Calculated properties

## dipolar dissociation (DD) channel e⁻ + WFCl → Cl⁻ + [WF]⁺ + e⁻ (gas phase)
CCSD(T)//ωB97X-D3(BJ) results
remark: not checked against measurements; a ground state's spin is unsure
thermochemical threshold at 0 K: 9.30 eV

## scandium trialuminide (Al3Sc) [#221], Ir diffusion via vacancies, on Al's site, paired with a vacancy of Al
r2SCAN results
remark: not checked against measurements; activation energies built on it missed their lab check
migration energy for three-dimensional diffusion: 1.91 eV
E_saddle,max (solute hops) − E_min (solute–vacancy pair): 1.91 eV

## elementary step Ru(CH2C(CH)CH2)(CO)3* → Ru(CO)3* + CH2C(CH)CH2* over the Ru(0001) slab
r2SCAN+rVV10//rev-vdW-DF2 results
remark: this method puts whole depositions too far uphill; a ligand is bound by another atom than usual
ΔEr (each adsorbed species calculated separately): -0.03 eV

## dissociative electron capture by gaseous PI3 to give PI2⁻ and atomic iodine
PBE0-D3(BJ)//ωB97X-D3(BJ) results
remark: not checked against measurements
thermochemical threshold at 0 K: -0.06 eV

## HNEt2 adsorbed on bare NiAl(110), coverage 1.08 per nm², intact
vdW-DF2 results
remark: the same calculation in r2SCAN+rVV10 missed its lab check
adsorption energy (negative if bound): -0.81 eV

## gaseous SnF(dmamp), name: (1-dimethylamino-2-methyl-2-propoxo)fluorotin
r2SCAN-D4//ωB97X-D3(BJ) results
remark: not checked against measurements
vertical IP: 8.34 eV
adiabatic ionisation potential (AIP): 8.04 eV
adiabatic EA with rearrangement of the anion: 0.26 eV
vertical detachment energy of the rearranged anion: 1.21 eV

## H–Cl pair (neutral atoms, isolated), lowest electronic state found, head-on collision, by centre-of-mass energy
scalar-relativistic PBE0 results
remark: not checked against measurements
r_min at 1000 eV: 0.1215 Å
r_min at 3000 eV: 0.0567 Å

## Si3N4 on polar Al0.25Ga0.75N surfaces, N vacancy (charge +1; 1.4 Å into the amorphous Si3N4 from the interface at the N face (000-1) of Al0.25Ga0.75N; nearest its centre are Si at 1.7 Å, Si at 1.7 Å and N at 2.6 Å) in a stack
PBEsol on HSE06 geometries results
remark: atoms' shifts narrowly missed their lab check; one small model of the interface; atoms move off their sites
initial-state Al 2p XPS shift produced by the defect at a single atomic site 3.2 Å from its center: 0.35 eV
initial-state N 1s XPS shift produced by the defect at a single atomic site 3.3 Å from its center: 0.12 eV
initial-state Si 2p XPS shift produced by the defect at a single atomic site 3.3 Å from its center: 0.16 eV

## gas-phase dissociative ionization e⁻ + GeMe3(OSiH3) → GeMe2(OSiH3) + CH3⁺ + 2 e⁻
r2SCAN-D4//ωB97X-D3(BJ) results
remark: not checked against measurements
thermochemical threshold at 0 K: 13.31 eV

## Mg/Nb co-substituted wurtzite GaN with cation-site fractions of 8.33% Mg and 4.17% Nb, stress-free, one quasi-random Ga42Mg4Nb2N48 cell
r2SCAN results
remark: not checked against measurements
longitudinal sound velocity v33^D: 7.86 km s⁻¹

## SiH3OC(CH3)(CHC(CH3)(O))* → acac* + SiH3* on Mo(111), acac: acetylacetonate
RPBE//rev-vdW-DF2 results
remark: a lower, chelated state may have been missed; it probably has a faster way to split; only an estimate, as no saddle converged; the top lies below the separated reactants or products
activation energy from the adsorbed reactant: -0.03 eV

## SrTiO3 (perovskite, 8 f.u. cell, 4 Ca in place of Sr), one quasi-random cell, (001) film at -1% biaxial strain, space group Pm
r2SCAN+rVV10 results
remark: not checked against measurements; the perovskite cell's tilts and polarity may come from its cation order; for one orientation of the dopants
energy cost of straining the stress-free cell: 14.8 meV per formula unit

## SiBr2N(CH3)2 adsorbed on Sc/Si-terminated ScSi(010) (axes c < a < b)
rev-vdW-DF2 results
remark: some starts fell apart, so it may be short-lived
smallest bond length between N of the adsorbate and Sc of the surface: 2.39 Å
smallest bond length between Br of the adsorbate and Sc of the surface: 2.77 Å
longest C–N bond in the adsorbed species: 1.50 Å
d(N–Si) in the adsorbate: 1.88 Å
longest Si–Br bond in the adsorbed species: 2.50 Å

## dissociation of adsorbed Ta(C2H4)(CH3)3Cl into adsorbed Ta(CH3)3Cl and C2H4 on the Al-terminated Al3Ta(110) surface
harmonic transition-state theory on rev-vdW-DF2 results
remark: this method missed its lab check on barriers; a lower path, on which other bonds change too, may exist
log10(k1/s⁻¹), forward step, T = 200 °C: -1.0
log10(k1/s⁻¹), forward step, T = 300 °C: 1.8
log10(k1/s⁻¹), forward step, T = 400 °C: 3.8
lg(k_rev/s⁻¹) at 300 °C, site-normalised, unit coverages: -4.5

## gas-phase dissociative electron attachment e⁻ + PdCp(OH) → PdCp + OH⁻
ωB97M-V//ωB97X-D3(BJ) results
remark: not checked against measurements; a ground state's spin is unsure; a structure keeps a stray imaginary mode
thermochemical threshold at 0 K: 0.81 eV

## gaseous bis(hexafluoroacetylacetonato)palladium (Pd(hfac)2), F atom (bonded to C; one of 12 alike), isolated molecule
r2SCAN+rVV10 results
length of the F–C bond: 1.34 Å